Formula; Space group; System; Functional; Remark; Calculated E_gap at the surface [eV]
monoclinic Ba2O8Si3; P2_1, #4; (001) slab, O termination above Ba; r²SCAN; -; 1.82
Cu3(AsO4)2; P-1; (100) surface, ending in half a plane of Cu over O, O, Cu, O and As; r²SCAN; -; 0.66
Cs2PtH6; Fm-3m; (331) surface, ending in 2 H over Cs; r²SCAN; -; 3.97
orthorhombic Ba2CaN4W; Fddd, #70; (001) slab, Ba termination above Ca; r²SCAN; -; 1.63
tetragonal FeGa2Se4; P-42m, #111; (001) slab, a half layer of Fe termination above 2 Se; r²SCAN; -; 0.41
tetragonal Ag2CdGeS4; I-42m, #121; (001) slab, a half layer of Ag termination above 2 S; r²SCAN; -; 0.96
Ho2Sn2O7; Fd-3m; (110) surface, ending in half a plane of O over half a plane of HoSn, half a plane of O and HoSnO3; r²SCAN; 4f levels left out; 2.61
β-GeSe2; P2_1/c, #14; (011) slab, 2 Se termination above Se, Se, Ge and 2 Ge; r2SCAN+rVV10; -; 1.85